First-principles data

DFT (r2SCAN) run on zinc-blende MgS finished: ε_elec from r2SCAN = 3.76 [observed: MgS (rock-salt, Fm-3m): electronic permittivity 5.11]